Calculated properties

[DFT-PBEsol] α-cristobalite SiO2(101) slab bearing 4.9 single silanols (≡Si-OH) per square nanometer of surface, band of the Hf-O stretch of OH bonded to Hf (mixed with the bend of OH bonded to Hf; the 3rd highest in wavenumber of 3 such; 2 modes per cell) at the reacting site before the step Hf-O-H* + InMe3 → Hf-O-InMe2* + CH4 (earlier: HfCl4 binds at O-H and loses Cl as HCl, then H2O replaces the grafted group's Cl with OH, releasing HCl (three times)), cell area 1.6 nm² (remark: such values missed their lab check in r2SCAN+rVV10): intensity-weighted mean harmonic frequency = 532 1/cm